Simulation summary

B2 HfCo in Pm-3m, cubic by a learned potential -> cost of the cheapest exchange of two atoms by a learned potential, in cells that it relaxed and DFT didn't 3.17 eV, height of the lowest other order in the smallest cells, or in any if it lies clearly below the crystal, by a learned potential, in cells that it relaxed and DFT didn't 209 meV per atom